Calculated properties

BaCdOS (Cmcm), at the lattice parameters of BaZnOS | r²SCAN | computed smallest direct gap: 2.531 eV
AlCu intermetallic (P-6m2), -1% uniaxial deformation along [1-100] | PBE | density of states within about 0.2 eV of the Fermi level: 0.244 states/eV per atom | mean Fermi velocity: 8.290 10⁵ m/s | energy relative to the unstrained cell: 0.658 meV/atom | uniaxial stress, positive in tension: -1.052 GPa
europium palladium germanide EuPd2Ge2 (P4/nmm), -0.75% biaxial strain parallel to (110) | PBE | lattice constant a: 4.371 Å | lattice constant c: 10.21 Å | density: 8.690 g/cm³ | mean distance to the nearest neighbour: 2.673 Å | shortest distance from Eu to its first shell of neighbours: 3.290 Å | longest distance from Eu to its first shell of neighbours: 3.386 Å
TiRuIrAl (P4mm) | PBEsol | volume: 13.8 Å³/atom